Simulation summary

[r2SCAN] Sr2YCu2NbO8 [P4/mmm]: mean atomic spin moment of copper including its induced spin density = 0.62 μB
[r2SCAN+rVV10] Na3Y2PuSe6 [C2/m]: effective mass of electrons = 16.00 m₀
[r2SCAN] Ni₈BAs₂ [C2/m]: shortest Ni–B distance = 2.00 Å, shortest Ni–As distance = 2.27 Å
[r2SCAN+rVV10] C₆H₆ClN₅ [P2₁]: formation energy per atom = -0.03 eV/atom
[r2SCAN+rVV10] C28H38Cl2Cu2N2P2PtS2 [P-1]: incompressibility = 11 GPa
[r2SCAN+rVV10] Tl₂Cs₃I₂Br₅ [I4/mmm]: light transmittance τv of a 10 nm layer = 79 %, width of the hyperbolic region = 0.20 eV, average interband ε₂ between 800 and 2500 nm = 1.9
[r2SCAN+rVV10] InAg₂SbS₄ [Pmn2₁]: elastic constant C11 = 122 GPa, elastic constant C12 = 42.0 GPa, elastic constant C13 = 40.1 GPa, elastic constant C22 = 49.7 GPa, elastic constant C23 = 22.8 GPa, elastic constant C33 = 65.4 GPa
[r2SCAN+rVV10] C₉H₁₅N₉OZn [Cc]: rate of change of the band gap with pressure = -32.2 meV/GPa, calculated dE_g/d ln V = 0.65 eV, calculated direct-gap volume deformation potential aV = 0.68 eV, modulus of hydrostatic compression = 20.3 GPa
[r2SCAN] Mn₂Y₂B₂C [C2/m]: incompressibility = 126 GPa
[r2SCAN] Pd₂FeSc₃ [P4/mmm]: number of electrons in occupied 3d states per Sc atom = 1.8, normalized first moment of the occupied Sc 3d projected density of states about EF = -2.02 eV, number of electrons in occupied 3d states per Fe atom = 6.9, normalized first moment of the occupied Fe 3d projected density of states about EF = -1.83 eV, number of electrons in occupied 4d states per Pd atom = 9.3, normalized first moment of the occupied Pd 4d projected density of states about EF = -3.70 eV
[r2SCAN+rVV10 shifted to the HSE06 gap] TiNaRbS₃ [Cmcm]: calculated offset of the absorption onset above the band gap = 0.20 eV, lowest photon energy with direct absorption coefficient α_dir ≥ 10 μm⁻¹ = 2.69 eV, direct optical absorption coefficient α at λ = 589 nm = 0.00 per μm, ideal solar conversion efficiency of a 0.5 micron thick PV cell without phonon-assisted absorption = 12.3 %
[r2SCAN + SOC] C₂₁H₁₆ClNO [P1̄]: r²SCAN energy gap with spin-orbit interaction = 2.54 eV
[r2SCAN] OsGaO₄ [I4₁md]: formation energy per atom = -1.50 eV/atom
[r2SCAN] Ga₆Ir₄Sr [P6̄m2]: principal component of the electric field gradient at the strontium site = -4.44 ×10²¹ V/m², EFG asymmetry parameter η at the Sr site = 0.00, Sr quadrupolar coupling magnitude = 32.7 MHz, highest Sr NQR frequency = 5.46 MHz
[r2SCAN+rVV10] C₈H₁₁ClOPtS [P1̄]: shortest H–C distance = 1.08 Å, shortest C–C distance = 1.39 Å, shortest O–S distance = 1.47 Å, shortest Pt–C distance = 1.99 Å, shortest Pt–Cl distance = 2.38 Å
[r2SCAN+U+rVV10 shifted to the HSE06 gap] Na₂Ni(C₅O₅)₂·6H₂O [P1̄]: calculated offset of the absorption onset above the band gap = 0.04 eV, lowest photon energy with direct absorption coefficient α_dir ≥ 10 μm⁻¹ = 2.79 eV, direct optical absorption coefficient α at λ = 589 nm = 0.00 per μm, ideal solar conversion efficiency of a 0.5 micron thick PV cell without phonon-assisted absorption = 8.4 %
[r2SCAN] AlIn₃Sr [I4mm]: bare conduction-electron plasma energy Ep = 4.30 eV, minimum principal-axis bare plasma energy ħω_p,min = 2.59 eV, lowest volume plasmon energy Ep = 11.25 eV, solar absorptance of an opaque sample = 37 %, light transmittance τv of a 10 nm layer = 14 %, width of the hyperbolic region = 0.33 eV
[r2SCAN] ScLa₃S₆ [Pnnm]: number of electrons in occupied 5d states per La atom = 1.8, number of electrons in occupied 4f states per La atom = 0.2, occupied La 4f band center relative to the valence band maximum = -1.73 eV, number of electrons in occupied 3d states per Sc atom = 1.6, number of electrons in occupied 3p states per S atom = 4.7, occupied S 3p band center relative to the valence band maximum = -2.18 eV
[r2SCAN+rVV10] indium monoantimonide (InSb) [P4₂/mnm]: energy above the ground-state hull = 79 meV atom⁻¹, cohesive energy = 2.84 eV/atom, density = 5.36 g/cm^3, spin-orbit-corrected formation energy per atom = -0.124 eV/atom [measured: InSb (F-43m): density 5.78 g/cm³ (300 K), formation enthalpy -30.5 kJ/mol (298.15 K); InSb (zincblende, F-43m): cohesive energy 128 kcal/mol]
[r2SCAN] Cr₂GaNaO₈ [C2/m]: average Na Bader charge = 0.91 e, average Ga Bader charge = 2.09 e, average Cr Bader charge = 2.22 e, average O Bader charge = -0.93 e
[r2SCAN] Hf₁₀Ge₇ [P3̄1m]: ωp = 2.65 eV, root-mean-square Fermi velocity = 3.43 ×10⁵ m/s, electrical resistivity times electron MFP = 25.9 ×10⁻¹⁶ Ω m², minimum plasma frequency = 1.95 eV, largest principal plasma frequency = 3.66 eV, ρλ along the most favorable axis = 14.7 ×10⁻¹⁶ Ω m²
[r2SCAN] SnU₂N₂ [I4/mmm], 119Sn Mössbauer effect: isomeric shift of Sn referred to CaSnO₃ or SnO₂ = 2.10 mm/s, ΔEQ(Sn) = 1.10 mm/s, principal component of the electric field gradient at the tin site = -13.3 ×10²¹ V/m², EFG asymmetry parameter η at the Sn site = 0.00
[r2SCAN] BiMg₇ [P6̄m2]: interband ε2 at 0.5 eV = 112, interband ε2 at 0.75 eV = 104, interband ε2 at 1 eV = 71, interband ε2 at 1.25 eV = 53, interband ε2 at 1.5 eV = 42, interband ε2 at 2 eV = 24
[r2SCAN] AlZn₂Au₂MgSc₂ [P4̄m2]: volume per atom = 17.3 Å3/atom